Computed values

HSE06 predicts that the Ir(C) defect in 3C-silicon carbide (μ_i = μ_i(pure element) for every species) (remark: a hybrid suits this metal reservoir poorly; not checked against measurements) has an E_form (E_F at midgap) of 3.24 eV, a preferred defect charge q with the electron chemical potential at mid-gap of 1 e and a ΔE_f(q = +1) with the Fermi energy at the VBM of 2.13 eV. rev-vdW-DF2 with HSE06 band edges predicts that Se on O's site in ZrO2 (Pca21) (on the 4a site with 3 Zr + 1 O neighbours at a mean 2.23 Å, with the pure elements as reservoirs) (remark: not checked against measurements) has an E_form (E_F at midgap) of 6.37 eV and a preferred defect charge q with the electron chemical potential at mid-gap of 0.00 e. HSE06 predicts that the Zn(i) defect in HZO (HfZrO4) (P21, monoclinic) (ordered structure, atoms exchanged with the bulk elements) (remark: a lower state may be missing; not checked against measurements) has an E_form (E_F at midgap) of 2.88 eV, a preferred defect charge q with the electron chemical potential at mid-gap of 2 e, a ΔE_f(q = +2) with the Fermi energy at the VBM of -2.87 eV and a ΔE_f(q = 0) with the Fermi energy at the VBM of 5.86 eV.